First-principles data

crystal & system & method & remark & ⁶⁷Zn quadrupole coupling constant (C_Q) [MHz] \\
\hline
glassy InGaZnO4 & Zn atom (bonded to 4 O; 2.33 Å from the defect) at interstitial H (charge -1; as H on metal; nearest metals Ga at 1.8 Å, In at 2.0 Å, Zn at 2.3 Å, Ga at 2.9 Å and In at 3.2 Å) & LAK on r²SCAN geometries & such values missed their lab check; a learned potential made the glass; usually not the lowest form at this charge; includes a lasting rearrangement of the glass & -17.7 \\